Relaxed structures from a DFT study of an O vacancy near the interface of Al2SiO5 on GaN(0001)

They can include metastable forms and reference structures, such as a clean host or a free molecule. Learned potentials proposed many of the starting structures, and made any amorphous part.

A periodic cell (Al30Ga75H4N75O76Si15), relaxed in r2SCAN:
275
Lattice="11.4785 0 0 -0.4415 11.47 0 0.5053 -0.5656 23.5528" pbc="T T T"
N 3.561 0.929 0.022
N 7.205 8.605 0.025
N 0.963 10.142 0.047
N 0.442 1.667 0.064
N 2.668 3.969 0.065
N 8.04 5.557 0.068
N 10.249 7.85 0.074
N 9.351 10.875 0.075
Ga 8.433 0.732 0.491
Ga 5.359 1.503 0.482
Ga 7.54 3.74 0.545
Ga 3.591 7.537 0.521
Ga 5.815 9.829 0.547
Ga 10.662 3.02 0.63
Ga 4.473 4.523 0.569
Ga 1.377 5.3 0.595
Ga 9.851 5.996 0.591
Ga 6.658 6.828 0.605
Ga 2.79 10.56 0.586
Ga 2.218 2.202 0.677
Ga 0.56 8.329 0.656
Ga 8.898 9.083 0.715
Ga -0.362 11.385 0.719
N 8.448 0.691 2.475
N 5.376 1.449 2.467
N 7.573 3.743 2.512
N 4.487 4.502 2.543
N 3.593 7.565 2.525
N 5.823 9.883 2.517
N 2.273 2.197 2.605
N 10.668 2.985 2.583
N 1.403 5.296 2.562
N 9.803 6.038 2.557
N 6.697 6.812 2.567
N 0.54 8.336 2.589
N 8.921 9.103 2.633
N 2.736 10.623 2.55
N -0.368 11.382 2.636
Ga 6.693 0.189 3.158
Ga 3.625 0.93 3.185
Ga 0.508 1.707 3.238
Ga 8.891 2.471 3.162
Ga 5.809 3.232 3.153
Ga 2.726 4.003 3.181
Ga 11.123 4.77 3.201
Ga 8.023 5.53 3.167
Ga 4.922 6.292 3.16
Ga 1.862 7.06 3.219
Ga 10.25 7.816 3.217
Ga 7.13 8.594 3.192
Ga 4.058 9.342 3.166
Ga 0.984 10.119 3.228
Ga 9.327 10.901 3.217
N 6.706 0.184 5.126
N 3.618 0.935 5.149
N 8.911 2.465 5.124
N 5.818 3.23 5.117
N 2.728 3.992 5.146
N 8.031 5.526 5.129
N 4.931 6.293 5.125
N 7.14 8.595 5.146
N 4.059 9.354 5.136
N 0.526 1.7 5.188
N 11.132 4.761 5.151
N 1.855 7.064 5.17
N 10.252 7.83 5.168
N 0.976 10.126 5.178
N 9.349 10.895 5.165
Ga 11.56 -0.085 5.817
Ga 8.468 0.693 5.787
Ga 5.379 1.455 5.773
Ga 2.299 2.212 5.802
Ga 10.674 2.98 5.778
Ga 7.584 3.737 5.752
Ga 4.497 4.512 5.76
Ga 1.419 5.275 5.786
Ga 9.803 6.035 5.759
Ga 6.694 6.803 5.756
Ga 3.629 7.571 5.787
Ga 0.542 8.344 5.81
Ga 8.907 9.103 5.778
Ga 5.817 9.868 5.781
Ga 2.745 10.622 5.808
N 8.489 0.688 7.744
N 5.375 1.458 7.728
N 10.69 2.979 7.734
N 7.594 3.728 7.71
N 4.497 4.512 7.718
N 1.43 5.281 7.74
N 9.82 6.031 7.704
N 6.698 6.8 7.711
N 3.636 7.569 7.739
N 8.918 9.1 7.732
N 5.823 9.867 7.74
N 11.56 -0.089 7.784
N 2.299 2.206 7.778
N 0.556 8.363 7.767
N 2.745 10.618 7.777
Ga 6.71 0.191 8.345
Ga 11.147 4.761 8.349
Ga 8.04 5.529 8.291
Ga 10.256 7.822 8.328
Ga 3.631 0.923 8.409
Ga 0.516 1.7 8.39
Ga 8.931 2.475 8.37
Ga 5.817 3.247 8.35
Ga 2.747 4.008 8.383
Ga 4.938 6.285 8.386
Ga 1.877 7.069 8.381
Ga 7.152 8.58 8.36
Ga 4.068 9.335 8.42
Ga 9.347 10.868 8.414
Ga 0.985 10.145 8.453
N 8.062 5.532 10.218
N 6.712 0.215 10.278
N 8.954 2.486 10.339
N 5.817 3.26 10.303
N 11.174 4.758 10.307
N 4.936 6.265 10.348
N 1.882 7.081 10.327
N 10.28 7.804 10.252
N 7.156 8.563 10.309
N 3.634 0.914 10.39
N 0.504 1.696 10.359
N 2.743 4.012 10.358
N 4.082 9.312 10.379
N 9.322 10.855 10.398
N 0.982 10.181 10.463
Ga 9.817 6.037 10.822
Ga 8.45 0.702 10.948
Ga 5.404 1.464 10.923
Ga 2.284 2.212 10.891
Ga 7.599 3.783 10.853
Ga 1.44 5.317 10.944
Ga 6.721 6.77 10.882
Ga 0.536 8.343 10.9
Ga 5.857 9.875 10.916
Ga 10.707 3.009 10.985
Ga 4.508 4.509 11.023
Ga 8.926 9.014 11.001
Ga 11.497 -0.06 11.051
Ga 3.638 7.539 11.084
Ga 2.81 10.584 11.12
H 9.145 8.706 12.492
O 6.116 10.258 12.642
O 7.585 3.782 12.711
O 9.77 5.648 12.659
O 6.857 6.371 12.665
O 0.542 8.299 12.72
O 8.356 1.022 12.831
O 5.467 1.771 12.794
O 2.238 2.1 12.755
O 11.108 0.368 12.923
O 11.133 3.177 12.894
O 4.212 4.163 12.895
O 1.234 5.483 12.859
O 3.571 7.14 12.868
O 3.257 10.348 12.902
Al 7.126 2.205 13.409
Al 11.153 4.878 13.44
Al 8.203 5.361 13.514
Al 0.63 1.788 13.567
Al 3.872 2.168 13.595
Al 2.323 6.512 13.848
Al 9.525 0.151 13.875
Si 6.538 10.007 14.14
O 8.258 9.988 14.089
Si 0.607 8.743 14.226
Al 6.391 7.006 14.268
Si 4.415 4.662 14.441
Si 2.839 10.747 14.4
O 1.284 10.168 14.496
O 3.438 0.841 14.619
O 8.152 6.987 14.604
O 5.987 8.598 14.682
O 5.685 5.514 14.84
O 8.823 4.457 14.917
O 1.445 7.545 15.034
O 10.682 8.392 15.015
Al 8.896 8.522 14.978
O 7.172 2.367 15.074
O 4.166 3.172 15.102
O 3.108 5.456 15.105
O 11.161 5.492 15.137
O 6.567 -0.33 15.184
O 0.802 1.74 15.237
O 9.717 0.667 15.471
O 3.561 10.284 15.863
Si 9.816 4.944 16.025
Al 11.458 7.012 16.197
O 8.664 9.156 16.536
Al 5.643 -0.359 16.645
Si 6.782 2.409 16.582
Al 1.011 1.011 16.747
O 5.371 1.548 16.825
Al 3.683 2.463 16.791
Al 2.959 5.119 16.945
O 9.631 6.371 16.861
O 1.978 3.54 17.024
O 10.444 3.862 17.029
O 0.789 10.676 16.956
Al 9.474 0.912 17.104
O 6.828 3.859 17.246
O 1.287 5.92 17.338
O 2.718 1.066 17.351
Al 2.694 10.749 17.415
O 7.827 1.499 17.537
O 4.224 3.998 17.631
O 0.181 8.046 17.631
Al 0.546 4.231 17.722
O 3.695 6.687 17.693
O 6.563 6.74 17.689
O 6.495 10.045 17.771
O 11.108 1.18 17.915
Si 8.07 9.568 17.93
Si 0.525 9.544 18.088
Al 8.315 6.671 18.184
O 4.256 10.918 18.212
Al 2.059 7.374 18.35
O 2.151 9.23 18.34
O 8.838 11.009 18.374
Si 5.177 6.931 18.517
Al 5.72 4.157 18.561
O 8.323 8.306 18.908
O 8.836 5.259 19.162
Al 5.398 10.085 19.23
Al 10.701 0.106 19.328
O 4.919 8.334 19.283
O 11.187 10.142 19.288
Al 7.542 1.728 19.397
O 11.432 4.206 19.395
O 9.175 2.53 19.452
O 5.31 5.613 19.532
O 6.207 2.835 19.613
Si 9.78 4.06 19.627
O 7.061 0.082 19.971
O 1.985 6.933 19.968
O 10.639 0.883 20.96
O 5.299 10.035 21.088
O 1.722 -0.369 21.302
O 7.637 1.987 21.338
O 1.404 2.552 21.29
O 10.047 3.838 21.291
O 2.301 4.726 21.259
O 9.361 7.257 21.31
O 6.298 7.493 21.346
O 7.997 9.832 21.321
O 4.587 2.612 21.388
Al 0.429 4.233 21.439
Si 2.327 6.364 21.445
O 2.862 9.007 21.36
Al 9.405 2.161 21.549
Si 6.212 2.946 21.496
O 6.645 4.498 21.47
Al 5.593 5.881 21.497
O 0.315 6.065 21.503
O 3.974 6.687 21.466
Al 4.554 8.434 21.507
O 0.174 8.669 21.472
Si 6.721 10.792 21.477
Al 7.893 8.111 21.666
Al 0.808 0.994 21.766
Al 3.024 3.21 21.768
Si 1.477 9.596 21.827
Si 10.843 7.323 21.877
H 4.016 0.364 22.554
H 8.517 4.998 22.6
H 9.869 10.234 22.609
N 7.154 -0.341 23.245
N 9.433 1.941 23.439
N 6.285 2.703 23.406
N 2.28 6.525 23.36
N 11.661 4.17 23.463
N 5.431 5.722 23.514
N 4.593 8.741 23.482

A periodic cell (Al60Ga150H8N150O151Si30, charge +2), relaxed in HSE06:
549
Lattice="11.037 11.47 0 -11.92 11.47 0 0.5053 -0.5656 23.5528" pbc="T T T"
N 0.484 1.655 0.04
N -4.304 8.589 0.011
N 7.275 8.58 0.018
N 0.994 10.127 0.033
N -8.331 12.407 0.047
N 3.151 12.37 0.017
N 0.015 13.117 0.033
N 1.404 18.472 0.043
N -1.565 19.33 0.017
N 2.694 3.971 0.082
N -3.432 5.538 0.073
N -1.221 7.831 0.058
N -2.124 10.855 0.055
N 9.398 10.861 0.079
N 2.237 15.394 0.092
N -3.832 17.023 0.07
Ga 3.655 7.526 0.528
Ga 5.874 9.813 0.547
Ga -3.462 12.197 0.492
Ga 8.02 12.176 0.518
Ga 4.947 12.942 0.494
Ga -6.542 12.982 0.53
Ga -4.348 15.207 0.547
Ga -0.79 2.995 0.645
Ga 1.409 5.302 0.615
Ga -1.621 5.993 0.606
Ga -4.811 6.802 0.608
Ga 0.57 8.322 0.635
Ga -5.658 9.835 0.563
Ga 2.828 10.527 0.578
Ga -8.669 10.598 0.636
Ga -1.245 14.474 0.6
Ga 7.122 15.186 0.562
Ga -7.412 15.988 0.582
Ga 4.046 15.957 0.593
Ga -2.032 17.469 0.57
Ga -5.213 18.289 0.626
Ga -7.824 7.537 0.675
Ga -2.579 9.06 0.692
Ga -11.797 11.376 0.694
Ga -0.347 11.358 0.703
Ga 1.797 13.608 0.691
Ga -9.677 13.683 0.698
Ga 0.944 16.647 0.728
Ga 0.161 19.815 0.718
Ga -2.971 20.545 0.721
N 3.62 7.554 2.517
N -5.657 9.878 2.512
N 5.859 9.87 2.512
N 2.762 10.604 2.537
N 8.034 12.145 2.487
N -3.458 12.157 2.463
N -6.528 12.918 2.491
N 4.955 12.904 2.471
N -4.321 15.211 2.508
N 7.148 15.2 2.518
N -7.409 15.968 2.546
N -2.077 17.51 2.533
N -0.787 2.969 2.584
N 1.423 5.295 2.564
N -1.665 6.029 2.558
N -4.781 6.798 2.557
N -7.857 7.564 2.597
N 0.554 8.326 2.566
N -2.557 9.092 2.608
N -8.727 10.62 2.566
N -11.807 11.365 2.607
N -0.355 11.372 2.615
N 1.848 13.645 2.607
N -9.629 13.665 2.614
N -1.231 14.456 2.551
N 4.057 15.964 2.551
N 0.976 16.735 2.633
N -5.191 18.278 2.576
N 0.13 19.81 2.615
N -2.959 20.558 2.627
Ga 0.53 1.698 3.249
Ga -2.568 2.46 3.174
Ga 2.749 4.006 3.193
Ga -0.338 4.764 3.202
Ga -3.442 5.518 3.174
Ga 4.949 6.287 3.172
Ga 1.883 7.062 3.216
Ga -1.214 7.812 3.208
Ga -4.339 8.583 3.192
Ga 7.161 8.589 3.207
Ga 4.087 9.331 3.167
Ga -7.403 9.353 3.223
Ga 1.003 10.107 3.217
Ga -2.137 10.887 3.207
Ga 9.359 10.89 3.224
Ga 6.274 11.645 3.171
Ga -5.208 11.657 3.17
Ga -8.279 12.409 3.216
Ga 3.204 12.376 3.194
Ga 0.077 13.164 3.237
Ga -3.009 13.936 3.162
Ga -6.085 14.707 3.171
Ga 5.387 14.684 3.165
Ga 2.311 15.436 3.226
Ga -0.799 16.223 3.239
Ga -3.867 16.997 3.173
Ga 4.507 17.738 3.21
Ga -1.648 19.277 3.246
Ga -10.476 10.123 3.273
Ga 1.435 18.515 3.268
N -2.556 2.46 5.123
N 2.745 3.99 5.144
N -0.335 4.756 5.142
N -3.441 5.524 5.125
N -6.539 6.285 5.148
N 4.951 6.291 5.127
N -4.335 8.592 5.137
N 4.077 9.349 5.129
N -2.12 10.893 5.146
N 6.277 11.649 5.127
N -5.203 11.651 5.123
N 3.189 12.398 5.147
N -2.995 13.935 5.115
N -6.084 14.703 5.122
N 5.384 14.696 5.117
N -3.865 16.997 5.129
N 0.539 1.69 5.188
N 1.872 7.063 5.156
N -1.215 7.83 5.151
N 7.164 8.596 5.153
N -7.413 9.356 5.163
N -10.49 10.122 5.202
N 0.99 10.123 5.161
N 9.371 10.888 5.164
N -8.29 12.403 5.163
N 0.091 13.169 5.179
N 2.3 15.451 5.168
N -0.785 16.227 5.17
N 1.423 18.528 5.196
N -1.649 19.296 5.182
Ga 0.092 -0.086 5.845
Ga 2.308 2.218 5.815
Ga -0.793 2.977 5.778
Ga -3.886 3.732 5.757
Ga 4.509 4.512 5.774
Ga 1.432 5.275 5.779
Ga -1.664 6.035 5.751
Ga -4.772 6.801 5.768
Ga 6.712 6.802 5.765
Ga -7.839 7.567 5.816
Ga 3.642 7.569 5.79
Ga 0.557 8.343 5.801
Ga -2.56 9.101 5.768
Ga 8.926 9.101 5.805
Ga -5.648 9.87 5.796
Ga 5.83 9.864 5.791
Ga -8.725 10.627 5.845
Ga 2.758 10.614 5.81
Ga -0.348 11.379 5.809
Ga -3.438 12.163 5.785
Ga 8.04 12.157 5.791
Ga -6.524 12.929 5.783
Ga 4.947 12.919 5.781
Ga 1.866 13.667 5.817
Ga -1.237 14.442 5.795
Ga -4.318 15.21 5.762
Ga 4.067 15.97 5.788
Ga 0.986 16.733 5.813
Ga -2.106 17.507 5.795
Ga 0.111 19.811 5.849
N -0.786 2.976 7.723
N -3.887 3.731 7.706
N 4.499 4.513 7.724
N 1.435 5.279 7.718
N -1.653 6.039 7.687
N -4.783 6.805 7.71
N 6.708 6.804 7.713
N 3.641 7.568 7.734
N 0.571 8.363 7.747
N -2.557 9.106 7.712
N -5.657 9.874 7.743
N 5.826 9.871 7.743
N -3.428 12.167 7.733
N 8.05 12.159 7.737
N -6.535 12.937 7.727
N 4.935 12.934 7.726
N -1.227 14.452 7.74
N -4.318 15.208 7.713
N 4.056 15.982 7.731
N -2.09 17.514 7.732
N 0.087 -0.091 7.802
N 2.303 2.215 7.78
N -7.841 7.571 7.753
N 8.931 9.099 7.755
N -8.734 10.623 7.8
N 2.752 10.62 7.771
N -0.353 11.383 7.768
N 1.86 13.674 7.781
N 0.991 16.748 7.755
N 0.123 19.833 7.795
Ga -0.325 4.763 8.33
Ga -3.433 5.534 8.279
Ga -1.208 7.834 8.307
Ga -4.321 8.587 8.349
Ga -5.203 11.67 8.348
Ga 6.269 11.67 8.349
Ga -3.873 17.005 8.312
Ga 0.521 1.706 8.395
Ga -2.546 2.478 8.365
Ga 2.743 4.02 8.398
Ga -6.541 6.283 8.4
Ga 4.945 6.288 8.387
Ga 1.881 7.056 8.376
Ga 7.153 8.586 8.37
Ga -7.41 9.335 8.439
Ga 4.068 9.332 8.425
Ga 0.99 10.145 8.445
Ga -2.126 10.876 8.398
Ga 9.344 10.877 8.43
Ga -8.279 12.407 8.411
Ga 3.195 12.393 8.418
Ga 0.078 13.169 8.394
Ga -2.987 13.951 8.38
Ga -6.096 14.726 8.363
Ga 5.375 14.718 8.365
Ga 2.308 15.473 8.403
Ga -0.771 16.231 8.372
Ga 1.442 18.533 8.407
Ga -1.65 19.3 8.382
Ga -10.493 10.144 8.489
N -3.415 5.551 10.197
N -1.179 7.83 10.226
N -3.853 17.016 10.235
N -2.533 2.501 10.324
N -0.316 4.761 10.268
N 4.942 6.268 10.339
N 1.876 7.049 10.309
N -4.325 8.577 10.286
N 7.145 8.578 10.315
N -5.206 11.695 10.275
N 6.26 11.708 10.272
N -2.973 13.969 10.343
N -6.103 14.746 10.312
N 5.364 14.744 10.312
N -0.753 16.232 10.323
N 1.45 18.537 10.341
N -1.615 19.289 10.321
N 0.505 1.706 10.356
N 2.722 4.028 10.371
N -6.55 6.266 10.354
N -7.408 9.313 10.394
N 4.069 9.303 10.38
N 0.979 10.187 10.447
N -2.158 10.874 10.368
N 9.305 10.878 10.405
N -8.274 12.405 10.375
N 3.191 12.391 10.39
N 0.057 13.174 10.354
N 2.296 15.479 10.369
N -10.502 10.18 10.506
Ga -3.885 3.803 10.83
Ga -1.645 6.062 10.769
Ga -4.762 6.785 10.849
Ga 2.289 2.22 10.881
Ga 6.717 6.781 10.888
Ga 0.56 8.34 10.887
Ga -5.624 9.883 10.9
Ga 5.839 9.895 10.912
Ga -3.467 12.183 10.942
Ga -6.505 12.948 10.932
Ga 1.835 13.679 10.902
Ga -4.322 15.27 10.878
Ga -2.102 17.511 10.856
Ga -0.781 3.029 10.965
Ga 4.491 4.524 11.023
Ga 1.389 5.31 11.002
Ga -2.548 9.031 10.961
Ga 8.911 9.039 11.011
Ga -0.427 11.415 11.033
Ga 7.987 12.204 10.963
Ga 4.952 12.948 10.951
Ga -1.219 14.48 10.996
Ga 0.994 16.777 10.969
Ga 0.138 19.802 10.971
Ga -7.837 7.531 11.117
Ga 3.622 7.517 11.074
Ga -8.661 10.618 11.111
Ga 2.804 10.591 11.115
Ga 11.038 11.428 11.052
Ga 4.051 15.986 11.057
H -2.324 8.745 12.449
H -2.854 20.207 12.507
O -1.692 5.776 12.592
O -4.651 6.406 12.63
O -5.434 10.251 12.63
O 6.021 10.383 12.618
O 2.264 2.083 12.745
O -3.917 3.857 12.684
O 0.893 8.258 12.683
O -4.319 15.272 12.736
O -2.157 17.122 12.691
O -5.078 17.86 12.672
O -0.371 3.194 12.848
O 3.554 7.007 12.834
O -3.556 12.481 12.824
O 7.884 12.594 12.834
O -6.425 13.277 12.802
O 4.995 13.339 12.811
O 1.762 13.587 12.761
O 0.525 19.675 12.798
O -0.395 0.411 12.903
O 4.187 4.165 12.9
O 1.075 5.46 12.919
O 3.263 10.424 12.89
O -8.164 10.574 12.889
O -0.823 11.834 12.898
O -0.815 14.641 12.903
O 3.67 15.675 12.941
O 0.758 16.957 12.874
O 3.13 18.583 12.904
Al -3.254 5.445 13.402
Al -4.757 13.686 13.419
Al 6.652 13.771 13.423
Al 0.615 1.831 13.491
Al -0.78 16.335 13.467
Al -3.734 16.892 13.539
Al -0.523 4.848 13.572
Al 0.161 13.249 13.569
Al -8.017 13.735 13.565
Al 3.391 13.746 13.615
Al 2.193 6.561 13.771
Al -2.398 11.552 13.848
Al 1.708 18.184 13.795
Al 9.059 11.716 13.881
O -3.291 9.96 14.03
O 8.155 10.142 14.037
Si 0.581 8.833 14.136
Si -4.974 9.979 14.106
Si 6.462 10.127 14.109
Al -5.131 6.988 14.24
Si 0.146 20.337 14.225
Al 6.376 7.093 14.253
Si 4.346 4.776 14.426
Si 2.828 10.827 14.376
Si -8.597 10.875 14.387
O 1.288 10.24 14.452
O -10.12 10.261 14.453
Si 3.802 16.257 14.48
O -2.266 4.439 14.566
O -3.353 6.931 14.573
O -0.925 8.713 14.584
O 5.953 8.692 14.619
O 2.997 12.386 14.62
O -3.783 18.564 14.579
O -1.381 20.33 14.575
O -5.525 8.578 14.661
O -8.408 12.442 14.714
O 5.593 5.648 14.836
O 5.124 17.039 14.847
Al -2.604 8.502 14.892
Al 8.848 8.674 14.871
O 1.37 7.613 14.995
O -3.211 16.018 14.994
O 2.984 5.447 15.09
O -4.641 13.769 15.096
O 6.679 14.02 15.094
O -7.67 14.722 15.093
O 0.805 19.095 15.14
O 0.814 1.809 15.158
O -5.356 11.094 15.181
O 6.038 11.242 15.173
O 0.3 13.199 15.246
O 3.579 14.757 15.152
O -0.796 16.917 15.166
O 2.537 17.089 15.187
O -0.287 5.467 15.436
O 9.272 12.313 15.446
O -2.202 12.011 15.463
O 3.529 10.342 15.846
O -7.91 10.338 15.853
Si -1.745 4.825 16.025
Si -2.149 16.451 16.053
Al 0.42 6.872 16.323
O 8.628 9.275 16.445
Al -0.375 18.385 16.407
O -2.954 9.027 16.477
Al 1.13 1.069 16.616
Al -6.27 11.003 16.623
Al 5.114 11.176 16.628
Al -8.024 13.795 16.618
Si -5.063 13.819 16.588
Si 6.209 13.964 16.585
Al 0.525 12.417 16.726
O -1.432 3.419 16.838
O -6.447 12.903 16.821
O 4.824 13.085 16.844
Al 3.088 14.008 16.802
O -2.323 5.97 16.94
O -10.664 10.778 16.882
O -2.241 17.887 16.874
O 1.647 3.618 17.031
Al 2.8 4.99 16.971
O 0.779 10.636 16.951
Al 9.027 12.936 16.979
O 1.454 15.001 17.043
Al 2.315 16.687 17.038
Al -2.452 12.235 17.085
O -1.609 15.356 17.118
O -0.277 8.116 17.296
O -9.138 12.603 17.305
O -5.207 15.249 17.262
O 6.209 15.403 17.272
O 1.609 6.251 17.423
Al 2.624 10.714 17.391
Al -8.814 10.828 17.361
O 2.218 12.528 17.355
O 0.646 17.312 17.414
O -0.619 19.764 17.444
O 7.301 13.104 17.518
O -4.019 12.959 17.587
Al 0.136 3.372 17.746
O 4.065 3.822 17.654
O 3.986 6.576 17.704
O -5.091 6.705 17.749
O 3.625 15.568 17.733
Al 0.008 15.653 17.724
O 6.777 6.813 17.782
Si 8.149 9.777 17.845
O -5.026 9.983 17.797
O 6.532 10.164 17.782
O -0.173 1.511 17.891
Si -3.447 9.437 17.895
Si 0.424 9.379 17.94
O -0.861 12.559 17.918
Si -0.029 21.099 17.969
O 3.06 18.24 18.127
Al -3.34 6.51 18.248
O 2.06 9.048 18.165
O -7.268 10.839 18.223
O 4.202 10.841 18.21
O 8.918 11.271 18.216
Al -3.426 18.327 18.224
O -9.435 9.341 18.307
O -2.653 10.864 18.354
Si 5.379 6.878 18.545
Al 2.549 7.354 18.481
Si -6.375 6.84 18.642
Al -6.331 15.511 18.562
Al 5.148 15.572 18.623
O -3.288 8.187 18.901
O 8.478 8.541 18.86
O -0.286 4.216 19.192
Al -8.491 8.221 19.192
O -0.269 10.002 19.226
Al 5.423 10.052 19.193
Al 10.269 11.774 19.23
O -2.952 16.878 19.232
O -0.66 21.856 19.204
O 4.949 8.281 19.29
Al -6.029 10.224 19.265
Al -1.198 11.425 19.296
O -2.299 2.491 19.435
O -2.874 5.208 19.392
O -6.7 8.356 19.356
Al -4.369 13.211 19.407
Al 7.096 13.191 19.385
O 5.433 5.536 19.54
O -2.786 14.087 19.549
O -0.454 15.646 19.467
Si -1.818 4.072 19.716
O -5.735 14.255 19.651
O 5.762 14.298 19.661
Si -2.132 15.598 19.663
O 4.822 17.036 19.674
O -4.913 11.546 19.968
O 6.689 11.56 20.006
O 2.09 6.96 20.064
O -0.772 0.918 20.937
O -8.79 8.857 20.915
O -1.269 12.311 20.904
O 5.38 9.995 21.058
O -6.249 10.063 21.117
O 1.411 2.599 21.288
O -1.405 3.779 21.322
O 2.315 4.746 21.315
O -2.14 7.335 21.32
O 6.423 7.448 21.308
O -3.575 9.824 21.299
O 1.289 11.043 21.269
O -9.989 11.198 21.292
O 1.016 13.948 21.265
O -1.826 15.329 21.332
O 1.837 16.168 21.322
O 0.317 17.997 21.344
O -2.418 18.734 21.28
O 0.189 5.999 21.434
O -5.277 7.489 21.356
O 2.942 9.009 21.383
O 8.071 9.822 21.367
O -4.29 13.353 21.357
O 7.231 13.488 21.357
O -7.321 14.088 21.425
O 4.168 14.097 21.417
Al 0.027 15.509 21.385
O 3.326 18.217 21.362
O -0.388 20.42 21.423
Al -5.91 5.834 21.547
Al 5.721 5.84 21.498
Si 2.48 6.364 21.495
O 4.108 6.655 21.487
Al 4.637 8.416 21.511
O 0.23 8.612 21.476
Si -4.796 10.831 21.514
Si 6.782 10.764 21.477
Al -2.508 13.621 21.503
Si -5.69 14.377 21.523
Si 5.803 14.407 21.529
O -5.178 15.903 21.498
O 6.207 15.965 21.537
Al -2.044 2.114 21.588
Al 0.428 4.248 21.562
Al -6.871 8.436 21.604
Al 0.867 1.019 21.738
Al -3.63 8.112 21.662
Al 7.993 8.097 21.665
Si -10.007 9.67 21.731
Al 0.371 12.391 21.735
Al 3.041 3.229 21.79
Si 1.521 9.549 21.813
Al 2.603 14.614 21.813
Si -0.962 18.967 21.847
Si -0.643 7.298 21.851
Si 1.868 17.686 21.902
H -2.957 4.972 22.608
H -1.599 10.217 22.592
H 9.884 10.232 22.615
H 3.607 11.803 22.552
H -7.881 11.862 22.583
H -3.379 16.454 22.605
N 6.751 11.111 23.247
N 2.322 6.528 23.347
N -4.776 11.119 23.27
N -2.466 13.402 23.405
N -5.605 14.156 23.419
N 5.861 14.153 23.425
N -0.205 15.661 23.401
N -2.017 1.912 23.464
N 0.203 4.163 23.508
N 5.495 5.704 23.517
N -6.929 8.726 23.481
N 4.657 8.721 23.477
N -9.912 9.532 23.486
N 4.949 17.192 23.5
